Calculated properties

Calculations on a β-thorium disilicide(11-20) slab (film 12.3 angstroms in thickness) with SevenNet-0 (machine-learned potential) yield a surface formation energy of 0.72 J/m^2.
Calculations on a La substitutional on Am (La<sub>Am</sub>) in americium antimonide (space group R-3m) (1/14 substitution) with rVV10 (remark: doubtful: it includes the strain energy of another functional's geometry) yield a substitutional energy of -0.82 eV.
Calculations on Ag3Br2Cl3 (space group Cm) with DFT-PBEsol yield a cell volume per atom of 24.6 Å3/atom.
Calculations on a Pd substitutional on Ni (Pd<sub>Ni</sub>) in SrNi<sub>2</sub>Ge (space group P6<sub>3</sub>/mmc) (1/16 substitution) with MACE-MPA-0 (machine-learned potential) yield a substitutional energy of -0.51 eV.
With optB86b-vdW, we obtain for Pb substituting for Bi in Bi2Pd (space group Pa-3) (1 in 16) a D(E) averaged from about 0.4 eV below to about 0.4 eV above E<sub>F</sub> of 0.513 states/eV per atom.
With DFT (LDA), we obtain for a Ba<sub>2</sub>PdPH(0 1 0) slab (space group P2<sub>1</sub>/m) (film 8.8 angstroms in thickness) an IP of 2.83 eV.
Calculations on the (110) surface of half-Heusler HfRhAs (space group F-43m) (12.7 Å film) with DFT-r2SCAN yield an average nearest-neighbour interatomic distance of 2.564 Å, a film thickness t from the outermost nuclear positions of 10.80 Å and a minimum distance between any two atoms of 2.501 Å.
Calculations on a (10-10) film of Be2Re (about 11 Å thick, with Zn for the outermost Be) with DFT-r2SCAN yield a D(E) averaged from about 0.2 eV below to about 0.2 eV above E<sub>F</sub> of 0.424 states/eV per atom.
With DFT-PBEsol, we obtain for a (100) slab of strontium trisulfide (approx. thickness 13 Å, O instead of the outermost S) (remark: doubtful: the cells may differ in a second way, such as a distortion that only some of them made, so their differences needn't come from the stated change) an IP of 4.55 eV.
With r2SCAN+D3(BJ), we obtain for a sheet of NbS2F2 (space group P-1) (1 layer) a formation enthalpy of -2.04 eV/atom.
With mBEEF, we obtain for a neutral In interstitial in InGa5P3Sb3 (space group P1) (24-atom cell, from the pure elements) (remark: doubtful: it includes the strain energy of another functional's geometry) an E<sub>f</sub> of 2.42 eV.
With DFT-r2SCAN, we obtain for a Cl substitutional on F (Cl<sub>F</sub>) (site 3 of 4) in chromium pentafluoride (space group Pbcm) (1/20 substitution) a total magnetic moment per cell of 4 μB and a largest atomic spin magnetic moment of 1.011 μB.